DFT results

[PET-OMat-S (machine-learned potential)] TaRuAl in Imma (remark: without LO-TO splitting): highest Γ-point phonon frequency = 509 1/cm
[r2SCAN+SOC] Ca2PdAuP2 in Amm2 (remark: doubtful): mean density of states in a window of roughly ±0.4 eV centred on EF = 0.247 states/eV per atom
[DFT (r2SCAN)] BeCd3SeTe3 in R3m: formation energy = -0.5 eV atom⁻¹
[MGGAC] LuYPd4Al2 in P-6m2: mean density of states in a window of roughly ±0.2 eV centred on EF = 0.565 states/eV per atom
[HSE06+D3(BJ)] Sn3STe5 in R3 (remark: doubtful: it relaxed to a cell whose proportions differ from the given one's by over 8%): formation energy = -0.2 eV atom⁻¹
[DFT (PBEsol)] Ti2MnRu in Fm-3m: cell volume per atom = 13 A^3/atom
[DFT (PBEsol)] Mn2BiS in C2/m: mean density of states in a window of roughly ±0.4 eV centred on EF = 0.689 states/eV per atom, spin polarisation in the vicinity of the Fermi level = -22.62 %, highest spin magnetic moment among all atomic sites = 3.202 μB
[DFT (r2SCAN)] ordered Mg0.5Cd0.25Hg0.25S0.5Se0.5 in Pmm2, (010)-plane biaxial strain: +1.5%: distance from Mg to its farthest first-shell neighbor = 2.574 Å, strain perpendicular to the (010) plane = -1.387 %